Computed values

Crystal & Symmetry & Case & Theory & Defect's deepest level, from the nearer band edge [eV] & Defect's donor level, below the conduction-band bottom [eV] & Defect's acceptor level, above the valence-band top [eV] & Formation energy of interstitial H⁺ at the valence-band top [eV] \\
\hline
Ag$_3$InGa$_2$Se$_6$ & I$\bar{4}$, no. 82 & interstitial H atom ($\mathrm{H_{i}}$) & r2SCAN+rVV10, against HSE06's band edges & 0.11 & 0.11 & 1.15 & 0.78 \\